Within DFT (r2SCAN), ordered Ga0.5Al0.5 (#6) is found to have a V/N of 16.6 Å3/atom.
Within PET-OMAD-S (machine-learned potential), HfSnS4 (hafnium tin sulfide) (#74) is found to have a V/N of 22.7 Å3/atom.